Relaxed structures from a DFT study of As on Se's site in MgZn3Se4 (P-43m)

They can include metastable forms and reference structures, such as a clean host or a free molecule. Learned potentials proposed many of the starting structures, and made any amorphous part.

A periodic cell (AsMg12Se47Zn36, charge -1), relaxed in r2SCAN:
96
Lattice="5.7376 11.4751 5.7376 5.7376 5.7376 -11.4751 -5.7376 11.4751 -5.7376" pbc="T T T"
Zn 0.006 14.362 -14.336
Se 1.484 15.733 -12.938
Zn 2.888 8.62 -11.468
Mg 0.004 11.476 -11.475
Zn 2.857 14.333 -11.487
Mg 0.001 17.212 -11.506
Zn 2.876 20.082 -11.497
Se 4.262 10.016 -9.99
Se 1.469 12.943 -10.01
Se -1.461 15.749 -10.02
Se 4.27 15.73 -10.011
Se 1.469 18.68 -10.016
Se 4.272 21.485 -10.006
Zn 5.82 8.541 -8.675
Zn 2.891 5.742 -8.596
Zn -2.857 11.48 -8.586
Zn 2.859 11.463 -8.617
Zn -0.01 14.33 -8.617
Zn 5.73 14.328 -8.609
Zn 2.87 17.208 -8.621
Zn 5.737 20.084 -8.611
Zn 2.871 22.947 -8.612
Se 4.262 7.222 -7.199
Se 1.456 10.011 -7.2
Se 7.206 10.02 -7.188
Se 4.258 12.938 -7.202
Se -1.461 12.96 -7.215
Se 1.473 15.74 -7.224
Se 7.204 15.733 -7.213
Se 4.275 18.677 -7.211
Se 1.471 21.479 -7.206
Se 7.204 21.481 -7.209
Se 4.269 24.414 -7.207
Mg 0.003 5.738 -5.736
Zn -2.859 8.625 -5.732
Zn 2.86 8.593 -5.749
Mg -5.733 11.475 -5.735
Mg -0.03 11.475 -5.737
Mg 5.733 11.466 -5.736
Zn -2.936 14.279 -5.657
Zn 2.861 14.341 -5.739
Zn 8.605 14.335 -5.732
Mg 0.004 17.204 -5.745
Mg 5.747 17.21 -5.736
Zn 2.877 20.078 -5.739
Zn 2.871 25.812 -5.735
Se 1.467 7.205 -4.27
Se -1.462 9.996 -4.254
Se 4.254 10.003 -4.267
As -4.296 12.913 -4.298
Se 1.461 12.942 -4.271
Se 7.194 12.939 -4.265
Se 4.271 15.742 -4.268
Se 9.989 15.727 -4.268
Se -1.448 15.758 -4.271
Se 1.475 18.677 -4.283
Se 7.214 18.68 -4.271
Se 4.274 21.479 -4.271
Zn 0.01 2.882 -2.852
Zn 2.858 5.727 -2.88
Zn -0.011 8.596 -2.881
Zn 5.738 8.603 -2.879
Zn -2.935 11.547 -2.934
Zn 2.855 11.47 -2.869
Zn -0.019 14.343 -2.863
Zn 5.738 14.341 -2.863
Zn -2.863 17.186 -2.867
Zn 2.864 17.21 -2.868
Zn 0.007 20.072 -2.871
Zn 5.743 20.074 -2.87
Se 1.486 4.279 -1.478
Se -1.462 7.191 -1.463
Se 4.275 7.201 -1.482
Se 1.465 9.993 -1.469
Se -1.454 12.94 -1.455
Se 4.267 12.939 -1.465
Se 1.47 15.747 -1.468
Se 7.206 15.742 -1.466
Se -1.47 18.678 -1.472
Se 4.27 18.677 -1.47
Se 1.471 21.465 -1.488
Mg 0.001 5.707 0
Zn 2.867 8.591 -0.008
Mg -0.002 11.473 -0.003
Mg 5.741 11.473 0.007
Zn 2.866 14.346 -0.002
Mg 0.003 17.218 0.002
Se 1.468 7.197 1.466
Se 4.265 9.996 1.465
Se 1.466 12.941 1.464
Se 7.206 12.942 1.474
Se 4.269 15.744 1.464
Se 1.47 18.686 1.468
Zn 2.87 11.477 2.867
Zn 2.868 17.211 2.865
Se 4.256 12.946 4.254

A periodic cell (AsMg12Se47Zn36, charge +1), relaxed in r2SCAN:
96
Lattice="5.7376 11.4751 5.7376 5.7376 5.7376 -11.4751 -5.7376 11.4751 -5.7376" pbc="T T T"
Zn 2.879 11.524 -14.319
Zn 0.037 14.363 -14.296
Se 1.548 15.759 -12.96
Se 4.211 24.387 -12.886
Zn 2.945 14.375 -11.493
Mg 0.093 17.223 -11.488
Zn 2.909 20.058 -11.475
Mg -0.033 11.528 -11.413
Se 4.255 10.049 -10.056
Se 1.547 12.975 -10.045
Se -1.4 15.781 -10.028
Se 4.311 15.786 -10.002
Se 1.507 18.706 -9.991
Se 7.166 18.732 -10.023
Se 4.261 21.522 -10.021
Zn 0.171 14.466 -8.684
Zn 0.008 8.671 -8.551
Zn 2.894 11.55 -8.589
Zn 5.75 14.378 -8.602
Zn 2.948 17.277 -8.595
Zn 8.52 17.264 -8.606
Zn 0.036 20.096 -8.587
Zn 5.733 20.144 -8.598
Zn 2.888 22.986 -8.591
Zn -2.739 11.692 -8.506
Zn 5.41 8.834 -8.379
Se 7.211 9.954 -7.256
Se -1.186 13.07 -7.262
Se 9.893 18.802 -7.278
Se 4.246 7.159 -7.177
Se 1.543 10.029 -7.199
Se 4.314 12.973 -7.183
Se 1.573 15.816 -7.195
Se 7.19 15.778 -7.182
Se 4.29 18.764 -7.16
Se 1.486 21.519 -7.194
Se 7.159 21.57 -7.194
Se 4.265 24.46 -7.183
Se -3.962 10.673 -6.564
Zn -2.754 14.272 -5.822
Zn 2.885 2.909 -5.701
Mg -0.03 5.806 -5.704
Zn 2.882 8.624 -5.684
Mg 0.098 11.514 -5.718
Mg 5.764 11.464 -5.745
Zn 8.523 14.345 -5.703
Zn 2.917 14.386 -5.711
Mg 0.047 17.211 -5.727
Mg 5.732 17.26 -5.709
Zn 8.515 20.143 -5.749
Zn 2.884 20.173 -5.701
Mg 11.018 17.342 -5.629
Zn -2.741 8.723 -5.548
As -3.982 12.483 -4.752
Se 1.545 7.172 -4.251
Se 4.307 10.018 -4.255
Se -1.459 15.743 -4.287
Se -1.196 9.971 -4.169
Se 7.164 12.939 -4.238
Se 1.531 12.992 -4.236
Se 9.895 15.68 -4.177
Se 4.285 15.801 -4.22
Se 1.485 18.731 -4.218
Se 7.189 18.73 -4.234
Se 4.233 21.551 -4.17
Zn -0.34 19.803 -3.119
Zn -2.757 11.414 -2.962
Zn 0.026 2.944 -2.864
Zn 2.945 5.727 -2.853
Zn 2.915 11.501 -2.854
Zn 0.02 14.376 -2.865
Zn 0.163 8.542 -2.778
Zn 5.725 14.37 -2.826
Zn 8.515 17.206 -2.828
Zn 2.889 17.251 -2.792
Se 1.544 4.272 -1.466
Se -1.468 12.957 -1.508
Se -1.403 7.2 -1.449
Se 4.321 7.218 -1.444
Se 1.544 10.037 -1.427
Se 4.289 12.96 -1.422
Se 1.479 15.77 -1.447
Se 7.163 15.767 -1.4
Se 4.234 18.787 -1.412
Mg 0.084 5.739 -0.007
Zn 2.906 8.618 0.001
Mg 0.005 11.504 -0.036
Mg 5.794 11.516 0.03
Zn 2.884 14.375 0.024
Mg 0.046 17.241 0.035
Se 1.495 7.24 1.477
Se 4.26 10.083 1.492
Se 7.235 12.987 1.522
Se 4.261 15.791 1.488
Se 1.493 18.745 1.483
Zn 2.855 5.716 2.822

A periodic cell (AsMg12Se47Zn36, net moment 1 μB), relaxed in r2SCAN:
96
Lattice="5.7376 11.4751 5.7376 5.7376 5.7376 -11.4751 -5.7376 11.4751 -5.7376" pbc="T T T"
Se 1.467 15.71 -12.944
Zn 2.863 14.321 -11.482
Mg -0.007 17.201 -11.503
Zn 2.86 20.064 -11.496
Se 4.228 10.011 -10.015
Se 1.457 12.929 -10.024
Se -1.479 15.737 -10.031
Se 4.262 15.727 -10.015
Se 1.457 18.669 -10.024
Se 4.252 21.47 -10.026
Zn 5.672 8.546 -8.656
Zn 2.848 11.472 -8.611
Zn 0 14.344 -8.639
Zn 5.732 14.329 -8.617
Zn 2.861 17.202 -8.622
Zn 5.72 20.071 -8.623
Zn 2.856 22.938 -8.624
Zn 5.732 25.802 -8.604
Se -1.457 12.937 -7.254
Se 4.223 7.197 -7.196
Se 1.446 10 -7.218
Se 7.192 9.971 -7.246
Se 4.261 12.935 -7.216
Se 1.461 15.736 -7.223
Se 7.201 15.736 -7.217
Se 4.256 18.672 -7.219
Se 1.457 21.473 -7.222
Se 7.182 21.475 -7.229
Se 4.248 24.406 -7.221
Mg 5.732 11.451 -5.765
Zn -2.914 14.287 -5.798
Zn 2.86 14.337 -5.751
Mg -0.016 17.196 -5.75
Mg 5.724 17.201 -5.754
Mg 11.432 17.206 -5.769
Zn 2.853 20.071 -5.755
Mg 5.72 22.94 -5.751
Zn 2.836 8.606 -5.739
Mg -0.025 11.466 -5.747
Zn 8.599 14.338 -5.75
Zn 8.578 20.089 -5.748
Se 1.452 7.192 -4.282
Se -1.464 9.971 -4.274
Se 4.257 9.999 -4.283
Se 1.459 12.932 -4.285
Se 7.196 12.933 -4.292
Se -1.494 15.714 -4.294
Se 4.256 15.737 -4.283
Se 10.004 15.747 -4.265
Se 1.45 18.675 -4.277
Se 7.19 18.671 -4.288
Se 4.251 21.465 -4.287
As -4.197 13.009 -4.202
Zn 2.866 5.734 -2.891
Zn -0.005 8.582 -2.874
Zn 5.731 8.6 -2.887
Zn -2.901 11.446 -2.908
Zn 2.858 11.463 -2.881
Zn -0.016 14.328 -2.884
Zn 5.723 14.333 -2.887
Zn -2.872 17.196 -2.888
Zn 2.853 17.2 -2.882
Zn 8.581 17.208 -2.87
Zn -0.011 20.081 -2.876
Zn 5.724 20.072 -2.884
Zn 2.865 22.948 -2.891
Se 1.463 4.273 -1.511
Se -1.477 7.183 -1.477
Se 4.265 7.2 -1.483
Se 1.464 9.99 -1.48
Se -1.473 12.921 -1.48
Se 4.258 12.934 -1.483
Se 1.452 15.732 -1.487
Se 7.186 15.726 -1.485
Se -1.478 18.672 -1.481
Se 4.253 18.669 -1.488
Se 1.469 21.492 -1.465
Mg -0.009 5.709 -0.012
Zn 2.862 8.593 -0.01
Mg -0.006 11.456 -0.01
Mg 5.724 11.463 -0.016
Zn 2.853 14.332 -0.019
Zn 8.59 14.334 -0.011
Mg -0.012 17.198 -0.014
Mg 5.722 17.202 -0.016
Zn 2.869 20.067 -0.006
Se 4.245 15.736 1.446
Se 1.459 7.192 1.453
Se 4.259 10 1.462
Se 1.458 12.935 1.457
Se 7.186 12.933 1.454
Se 1.451 18.672 1.451
Zn 5.728 14.351 2.844
Zn 2.858 11.468 2.857
Zn 2.853 17.206 2.853
Se 4.258 12.956 4.259

A periodic cell (AsMg12Se47Zn36, charge +2, net moment 1 μB), relaxed in r2SCAN:
96
Lattice="5.7376 11.4751 5.7376 5.7376 5.7376 -11.4751 -5.7376 11.4751 -5.7376" pbc="T T T"
Se -0.847 16.353 -15.333
As 0.885 18.099 -15.233
Zn 0.242 14.34 -14.156
Zn 2.869 17.037 -14.208
Se 4.222 18.675 -12.964
Se 4.292 12.93 -12.874
Se 1.563 15.682 -12.649
Mg 0.015 11.527 -11.483
Zn -2.828 14.382 -11.476
Mg 5.715 17.235 -11.47
Zn 2.857 20.066 -11.457
Zn 2.83 8.682 -11.433
Mg 5.755 11.498 -11.383
Mg 5.762 22.947 -11.42
Zn 2.982 14.266 -11.286
Mg 0.021 17.229 -11.333
Se 4.236 10.039 -9.953
Se 7.232 12.993 -9.962
Se 4.273 21.478 -10.009
Se 7.231 24.444 -9.977
Se 1.481 12.91 -9.932
Se -1.476 15.743 -9.943
Se 4.317 15.78 -9.923
Se 1.499 18.712 -9.932
Zn 0.009 8.649 -8.571
Zn 8.577 11.467 -8.613
Zn 0.042 14.354 -8.597
Zn 5.746 14.37 -8.557
Zn 5.753 20.108 -8.589
Zn 2.932 22.95 -8.599
Zn 5.55 8.636 -8.491
Zn 2.862 11.483 -8.499
Zn 2.886 17.23 -8.542
Zn 0.024 20.097 -8.543
Zn 2.883 5.967 -8.424
Se 7.195 9.971 -7.222
Se -1.44 12.898 -7.201
Se 1.481 15.741 -7.171
Se 7.239 15.826 -7.19
Se 4.314 18.702 -7.178
Se 1.514 21.523 -7.191
Se 7.212 21.526 -7.209
Se 4.301 24.491 -7.239
Se 1.455 10.025 -7.123
Se 4.307 12.955 -7.149
Se 4.226 7.31 -6.922
Zn 8.322 14.029 -6.079
Zn -2.545 14.668 -6.084
Mg 0.06 5.76 -5.762
Zn -2.813 8.586 -5.695
Mg 5.748 11.443 -5.697
Zn 2.894 14.358 -5.703
Mg 0.026 17.226 -5.709
Mg 5.754 17.254 -5.671
Zn 2.911 20.112 -5.739
Mg 0.008 11.486 -5.635
Zn 2.808 8.737 -5.537
Se 1.511 18.695 -4.279
Se 4.31 21.51 -4.275
Se 1.45 7.212 -4.204
Se -1.459 9.982 -4.202
Se 4.298 10.066 -4.153
Se 1.506 12.961 -4.227
Se 7.242 12.968 -4.246
Se -1.468 15.723 -4.236
Se 4.284 15.775 -4.249
Se 7.24 18.723 -4.22
Zn 5.749 14.412 -2.865
Zn 0.032 20.093 -2.944
Zn 2.883 22.965 -2.932
Zn -2.826 5.757 -2.846
Zn 2.883 5.784 -2.847
Zn 0.012 8.596 -2.785
Zn 2.898 11.533 -2.78
Zn 0.032 14.31 -2.831
Zn 2.885 17.235 -2.845
Se 1.424 4.304 -1.465
Se 1.465 15.775 -1.464
Se 7.291 15.779 -1.502
Se -1.403 18.656 -1.503
Se 4.296 18.695 -1.46
Se 1.555 21.434 -1.52
Se 4.281 7.218 -1.425
Se 1.475 10.037 -1.433
Se 4.318 13.014 -1.441
Zn 2.883 8.643 0.012
Mg 5.769 11.508 -0.008
Zn 2.89 14.401 0.002
Se 1.454 12.999 1.433
Se 4.294 15.808 1.443
Se 4.288 10.052 1.472
Se 7.234 12.984 1.452
Zn 2.855 11.543 2.789
Zn 5.746 14.386 2.79
Se 4.199 13.073 4.197
Mg 5.596 11.379 5.293

A periodic cell (AsMg6Se23Zn18, charge +1), relaxed in r2SCAN:
48
Lattice="-5.7376 -5.7376 5.7376 -5.7376 5.7376 5.7376 -5.7376 0 -11.4751" pbc="T T T"
Se -7.224 -1.448 -9.928
Se -7.4 1.435 -7.104
Se -10.102 4.374 -7.08
Mg -5.629 0.093 -5.845
Zn -8.575 -2.78 -5.653
Zn -8.746 2.905 -5.653
Se -6.991 -1.423 -4.366
Se -10.06 1.429 -4.213
As -9.832 -3.837 -3.812
Zn -12.008 -3.005 -3.003
Zn -8.487 -0.06 -3.032
Zn -2.862 0.002 -2.887
Zn -5.753 2.847 -2.908
Zn -11.471 2.879 -2.81
Se -9.834 -1.976 -1.987
Se -4.237 -1.462 -1.481
Se -7.216 1.416 -1.527
Se -9.94 4.267 -1.485
Se -12.972 1.489 -1.424
Zn -8.458 -2.988 -0.059
Mg -11.544 -0.031 -0.021
Mg -5.72 0.012 -0.025
Zn -8.568 2.839 -0.035
Mg -0.137 0.107 0.105
Se -9.956 -4.229 1.435
Se -7.212 -1.46 1.414
Se -9.967 1.388 1.374
Se -12.979 -1.462 1.464
Se -4.322 1.494 1.506
Se -7.211 4.253 1.469
Zn -11.369 2.845 2.816
Zn -5.773 -2.844 2.861
Zn -8.601 -0.029 2.853
Zn -2.988 -0.034 2.897
Zn -5.779 2.896 2.929
Zn -14.263 0.071 2.958
Se -10.04 -1.482 4.219
Se -7.24 -4.224 4.278
Se -4.319 -1.494 4.317
Se -12.719 1.416 4.293
Se -7.235 1.457 4.281
Zn -8.71 -2.876 5.71
Zn -8.591 2.89 5.746
Mg -11.376 -0.061 5.822
Mg -5.778 -0.005 5.757
Se -7.405 -1.375 7.172
Se -10.01 1.525 7.236
Zn -8.702 0.066 8.691

A periodic cell (AsMg6Se23Zn18, charge +1), relaxed in r2SCAN:
48
Lattice="-5.7376 -5.7376 5.7376 -5.7376 5.7376 5.7376 -5.7376 0 -11.4751" pbc="T T T"
Zn -8.287 0.326 -8.898
Se -7.114 1.567 -7.249
Se -10.247 -2.022 -6.66
Mg -5.684 0.048 -5.806
Zn -8.626 2.861 -5.781
Zn -8.109 -3.018 -5.563
Mg -11.551 -0.062 -5.635
As -10.233 -3.757 -4.795
Se -9.95 1.42 -4.323
Se -7.029 -1.383 -4.218
Se -12.922 4.247 -4.238
Zn -11.451 -2.69 -2.996
Zn -2.975 -0.08 -2.896
Zn -8.567 -0.005 -2.864
Zn -11.37 2.832 -2.932
Zn -5.701 2.835 -2.869
Se -7.198 -4.25 -1.471
Se -9.943 -1.467 -1.479
Se -12.812 1.428 -1.535
Se -7.175 1.461 -1.462
Se -9.976 4.242 -1.482
Se -4.281 -1.518 -1.416
Mg -0.086 0.022 -0.076
Zn -8.601 -2.859 0.039
Mg -11.384 -0.012 -0.015
Mg -5.76 -0.049 0.026
Zn -8.562 2.829 0.028
Se -10.002 -4.271 1.446
Se -12.888 -1.509 1.401
Se -7.203 -1.487 1.54
Se -9.969 1.451 1.483
Se -4.346 1.466 1.512
Se -7.218 4.264 1.486
Zn -8.602 -0.013 2.912
Zn -11.401 2.839 2.88
Zn -5.789 2.883 2.938
Zn -5.892 -2.978 2.991
Zn -13.988 -0.309 3.122
Se -7.432 -4.346 4.275
Se -10.06 -1.44 4.279
Se -7.201 1.44 4.327
Se -4.309 4.271 4.305
Zn -8.693 -2.843 5.75
Mg -11.47 0.033 5.801
Zn -8.622 2.839 5.774
Se -7.407 -1.393 7.263
Se -10.066 1.538 7.282
Zn -8.717 0.065 8.673

A periodic cell (AsMg12Se47Zn36, charge +1), relaxed in r2SCAN:
96
Lattice="5.7376 11.4751 5.7376 5.7376 5.7376 -11.4751 -5.7376 11.4751 -5.7376" pbc="T T T"
Se 1.46 15.73 -12.959
Zn 2.909 14.311 -11.494
Mg 0.004 17.255 -11.528
Zn 2.81 20.13 -11.489
Mg 5.722 22.969 -11.48
Mg 5.664 11.421 -11.399
Se 1.437 12.992 -10.064
Se 4.056 10.102 -9.989
Se -1.464 15.752 -10.033
Se 4.275 15.752 -10.05
Se 1.451 18.7 -10.029
Se 4.237 21.504 -10.036
Se 7.194 24.422 -9.995
Zn 5.696 8.765 -8.75
Zn 2.887 17.238 -8.654
Zn 8.479 17.159 -8.68
Zn 2.883 5.786 -8.624
Zn 2.742 11.546 -8.573
Zn 8.604 11.517 -8.588
Zn 5.709 14.319 -8.63
Zn 0.064 14.395 -8.633
Zn 5.709 20.108 -8.637
Zn 8.595 22.941 -8.605
Zn 2.859 22.99 -8.634
Zn 5.7 25.822 -8.643
Se 4.331 7.261 -7.286
Se -1.343 12.923 -7.267
Se 1.441 9.99 -7.2
Se 7.183 10.047 -7.237
Se 4.229 12.954 -7.221
Se 7.152 15.707 -7.225
Se 1.506 15.776 -7.236
Se 9.78 18.614 -7.243
Se 4.265 18.698 -7.236
Se 1.48 21.524 -7.21
Se 7.159 21.508 -7.233
Se 4.237 24.459 -7.211
Zn 2.915 8.626 -5.818
Mg 5.728 11.509 -5.758
Mg 5.722 17.22 -5.766
Mg 0.081 17.26 -5.765
Zn 2.885 20.11 -5.762
Mg 5.705 22.974 -5.759
Mg 0.055 11.479 -5.727
Zn 2.894 14.379 -5.743
Zn 8.602 14.374 -5.738
Zn 8.513 20.101 -5.732
Zn -2.386 14.192 -5.523
As -4.534 13.468 -4.814
Se 1.466 7.228 -4.322
Se -1.45 9.972 -4.32
Se 4.268 10.021 -4.296
Se 1.497 12.967 -4.272
Se 7.192 12.974 -4.288
Se 4.261 15.775 -4.273
Se 10.014 15.786 -4.288
Se 1.494 18.729 -4.276
Se 7.157 18.679 -4.26
Se 4.27 21.502 -4.275
Se -1.314 15.855 -4.193
Zn 3.195 6.071 -3.174
Zn 0.032 8.604 -2.861
Zn 5.773 8.681 -2.891
Zn 2.902 11.503 -2.875
Zn 5.734 14.371 -2.89
Zn 2.862 17.234 -2.877
Zn -0.015 20.098 -2.895
Zn 5.702 20.082 -2.869
Zn 2.861 22.959 -2.877
Zn 0.116 14.389 -2.844
Zn -2.557 11.195 -2.611
Se -1.424 7.181 -1.493
Se 4.303 7.264 -1.45
Se 1.466 10.038 -1.496
Se -1.486 13.011 -1.512
Se 4.287 12.966 -1.47
Se 7.203 15.779 -1.501
Se -1.465 18.719 -1.468
Se 4.259 18.679 -1.453
Se 1.458 21.494 -1.491
Se 1.518 15.777 -1.418
Se 1.229 3.714 -0.945
Zn 2.815 8.631 -0.003
Mg -0.014 11.512 -0.033
Mg 5.737 11.495 0.01
Zn 2.911 14.355 0.029
Zn 8.54 14.365 -0.019
Mg 5.719 17.183 -0.007
Zn 2.809 20.056 -0.031
Se 1.452 7.188 1.442
Se 4.239 10.012 1.439
Se 1.427 12.978 1.423
Se 7.188 12.974 1.502
Se 4.307 15.735 1.527
Zn 5.616 14.209 2.956
Mg 5.651 11.502 5.609

A periodic cell (AsMg12Se47Zn36, charge +3), relaxed in r2SCAN:
96
Lattice="5.7376 11.4751 5.7376 5.7376 5.7376 -11.4751 -5.7376 11.4751 -5.7376" pbc="T T T"
As 0.654 17.701 -15.11
Se 1.309 16.217 -13.256
Se 4.242 12.92 -12.909
Mg 5.733 22.942 -11.464
Zn 2.848 8.625 -11.431
Mg 5.732 11.421 -11.424
Zn 2.812 20.093 -11.436
Mg -0.117 17.341 -11.341
Zn 3.187 14.038 -11.095
Se 1.463 12.874 -9.965
Se 7.186 12.947 -10.01
Se -1.461 15.703 -9.982
Se 4.285 15.814 -9.98
Se 1.469 18.703 -9.952
Se 4.275 21.466 -10.021
Se 7.194 24.443 -9.998
Se 4.311 9.905 -9.948
Zn 5.72 25.803 -8.661
Zn -0.047 8.666 -8.614
Zn 2.917 11.401 -8.554
Zn 8.528 11.421 -8.649
Zn 0.038 14.336 -8.598
Zn 5.734 14.351 -8.605
Zn 5.731 20.071 -8.604
Zn 2.907 22.937 -8.627
Zn 8.566 22.923 -8.586
Zn 2.849 17.24 -8.544
Zn 2.658 5.946 -8.399
Zn 5.521 8.421 -8.39
Se 7.161 9.896 -7.257
Se 1.411 10.053 -7.189
Se -1.476 12.891 -7.249
Se 4.298 12.929 -7.212
Se 1.477 15.715 -7.2
Se 7.204 15.804 -7.24
Se 4.285 18.684 -7.202
Se 1.487 21.52 -7.216
Se 7.202 21.464 -7.199
Se 4.279 24.479 -7.243
Se 4.003 7.284 -6.904
Zn 8.304 14.036 -6.099
Zn -2.55 14.666 -6.118
Zn 2.875 20.094 -5.774
Mg 5.737 22.965 -5.794
Zn 2.856 2.89 -5.743
Mg -0.005 5.739 -5.729
Mg 5.737 11.417 -5.74
Mg 0.018 11.534 -5.713
Zn 2.896 14.323 -5.747
Mg 0.012 17.197 -5.746
Mg 5.724 17.219 -5.712
Zn 2.685 8.773 -5.534
Se -1.35 9.884 -4.33
Se 7.222 12.946 -4.278
Se 1.496 12.954 -4.259
Se -1.483 15.713 -4.271
Se 4.267 15.735 -4.286
Se 1.498 18.653 -4.327
Se 7.149 18.733 -4.264
Se 4.271 21.511 -4.327
Se 1.421 7.177 -4.194
Se 4.255 10.061 -4.193
Se 10.166 16.23 -4.033
Zn 0 20.018 -2.984
Zn 2.851 22.948 -2.978
Zn 2.903 5.766 -2.873
Zn 0.09 14.372 -2.89
Zn 5.701 14.353 -2.886
Zn 2.884 17.217 -2.896
Zn 0.055 8.554 -2.769
Zn 5.733 8.642 -2.829
Zn 2.875 11.519 -2.809
Zn -2.27 11.201 -2.648
Se 1.559 21.35 -1.608
Se 1.429 4.292 -1.51
Se 4.28 7.206 -1.454
Se 7.167 15.719 -1.465
Se 1.479 15.788 -1.473
Se -1.458 18.614 -1.541
Se 4.291 18.67 -1.493
Se 1.471 10.016 -1.439
Se -1.405 13.022 -1.448
Se 4.274 12.982 -1.442
Zn 2.867 8.59 -0.005
Mg 0.062 11.516 0.027
Mg 5.731 11.477 -0.017
Zn 2.878 14.392 -0.001
Zn 2.876 20.007 -0.028
Se 7.191 12.963 1.438
Se 4.271 9.995 1.451
Se 1.497 12.987 1.476
Se 4.253 15.786 1.481
Zn 2.904 11.503 2.811
Zn 5.719 14.346 2.809
Se 4.267 12.992 4.259
Mg 5.64 11.216 5.307

A periodic cell (AsMg6Se23Zn18, charge +3), relaxed in r2SCAN with forces of up to 0.15 eV/Å left:
48
Lattice="-5.7376 -5.7376 5.7376 -5.7376 5.7376 5.7376 -5.7376 0 -11.4751" pbc="T T T"
Se -7.252 -1.439 -9.95
Se -7.279 1.492 -7.19
Zn -8.245 -2.538 -6.119
Zn -8.692 2.95 -5.77
Mg -5.844 0.094 -5.627
Se -10.014 1.539 -4.304
Se -7.257 -1.455 -4.222
Zn -11.618 2.733 -2.953
Zn -8.643 0.089 -2.916
Zn -2.841 0.103 -2.924
Zn -11.904 -2.482 -2.574
Zn -9.493 5.312 -2.626
Se -7.12 -4.182 -1.609
Se -9.99 -1.481 -1.583
Se -4.19 -1.347 -1.491
Se -13.028 1.344 -1.542
Se -7.228 1.521 -1.524
Se -10.395 3.926 -1.131
Mg -5.753 0.043 -0.057
Mg -11.34 0.06 -0.09
Zn -8.653 -2.821 -0.037
Zn -8.514 2.8 0.105
Se -10.013 -4.201 1.421
Se -7.204 -1.465 1.374
Se -12.847 -1.408 1.418
Se -4.317 1.52 1.431
Se -7.213 4.335 1.441
Se -9.96 1.438 1.505
As -13.755 0.869 1.945
Zn -5.732 -2.832 2.774
Zn -2.984 0.069 2.823
Zn -5.783 2.888 2.828
Zn -11.272 3.014 2.82
Zn -8.536 -0.029 2.855
Zn -11.379 -2.86 2.957
Se -7.206 -4.15 4.217
Se -4.299 -1.448 4.236
Se -7.202 1.497 4.239
Se -9.95 -1.445 4.253
Mg -6.078 5.503 5.435
Zn -8.64 -2.873 5.731
Mg -11.47 -0.042 5.662
Mg -5.728 0.059 5.704
Zn -8.606 2.89 5.678
Se -7.26 -1.396 7.128
Se -10.073 1.53 7.086
Zn -8.756 0.035 8.451
Se -10.024 -1.425 9.951

A periodic cell (AsMg6Se23Zn18, charge +2, net moment 1 μB), relaxed in r2SCAN:
48
Lattice="-5.7376 -5.7376 5.7376 -5.7376 5.7376 5.7376 -5.7376 0 -11.4751" pbc="T T T"
Se -7.229 -1.488 -9.966
Se -9.981 -1.517 -7.157
Se -7.21 1.475 -7.239
Mg -5.691 0.107 -5.786
Zn -8.63 2.801 -5.77
Zn -8.442 -2.806 -5.731
Se -7.165 -1.287 -4.282
Se -10.019 1.472 -4.289
Se -12.882 -1.499 -4.237
As -9.399 -3.943 -3.671
Zn -5.689 -2.71 -2.978
Zn -11.506 2.795 -2.9
Zn -2.869 0.017 -2.839
Zn -8.608 0.1 -2.843
Zn -5.67 2.818 -2.827
Zn -11.432 -2.803 -2.712
Se -7.642 -4.051 -1.894
Se -15.702 -1.462 -1.481
Se -4.276 -1.455 -1.45
Se -12.983 1.464 -1.497
Se -10.03 -1.278 -1.395
Se -7.191 1.509 -1.437
Se -10.088 4.158 -1.406
Zn -8.713 -2.714 0.049
Mg -5.734 0.021 0.016
Mg -11.535 0.119 0.057
Zn -8.591 2.829 0.07
Se -12.861 -1.591 1.394
Se -9.957 -4.252 1.466
Se -7.182 -1.47 1.473
Se -10.015 1.487 1.528
Se -4.264 1.467 1.488
Se -7.224 4.296 1.48
Zn -5.709 -2.862 2.874
Zn -14.275 -0.537 2.921
Zn -8.57 0.009 2.881
Zn -2.893 -0.011 2.886
Zn -5.722 2.867 2.859
Se -7.212 -4.214 4.283
Se -9.981 -1.461 4.264
Se -7.185 1.484 4.268
Mg -5.969 5.506 5.52
Mg -5.737 -0.015 5.728
Zn -8.605 2.856 5.717
Zn -8.605 -2.853 5.805
Mg -11.424 -0.09 5.777
Se -10.033 1.476 7.166
Zn -8.607 -0.01 8.548

A periodic cell (AsMg6Se23Zn18, charge +2, net moment 1 μB), relaxed in r2SCAN:
48
Lattice="-5.7376 -5.7376 5.7376 -5.7376 5.7376 5.7376 -5.7376 0 -11.4751" pbc="T T T"
Se -7.278 -1.494 -9.885
Se -10.062 -1.551 -7.083
Se -7.434 1.399 -7.069
Mg -5.623 0.109 -5.844
Zn -8.446 -2.721 -5.643
Zn -8.764 2.884 -5.632
Se -6.964 -1.376 -4.31
Se -10.071 1.423 -4.197
As -9.852 -3.514 -3.583
Zn -12.124 -3.068 -2.994
Zn -8.417 0.065 -2.993
Zn -2.882 0.009 -2.911
Zn -11.502 2.833 -2.813
Se -9.759 -1.747 -1.83
Se -4.221 -1.485 -1.5
Se -7.163 1.503 -1.505
Se -9.972 4.298 -1.539
Se -12.984 1.462 -1.391
Mg -11.456 -0.123 -0.148
Mg -5.713 -0.011 -0.059
Zn -8.42 -2.919 0.023
Zn -8.579 2.871 -0.031
Se -9.972 1.366 1.319
Se -9.949 -4.203 1.413
Se -12.952 -1.462 1.4
Se -7.164 -1.434 1.46
Se -4.315 1.444 1.489
Se -7.218 4.258 1.465
Zn -11.453 -2.85 2.818
Zn -8.595 0.004 2.848
Zn -11.317 2.836 2.771
Zn -5.761 -2.86 2.881
Zn -3.027 -0.058 2.931
Zn -5.779 2.842 2.869
Zn -14.111 -0.075 3.02
Se -10.019 -1.461 4.214
Se -7.275 -4.211 4.267
Se -12.763 1.478 4.255
Se -7.231 1.464 4.282
Se -4.325 4.283 4.312
Mg -6.117 5.486 5.53
Zn -8.737 -2.871 5.727
Mg -11.415 -0.064 5.779
Mg -5.796 -0.009 5.771
Zn -8.623 2.852 5.756
Se -7.414 -1.384 7.195
Se -10.05 1.503 7.226
Zn -8.724 0.086 8.68
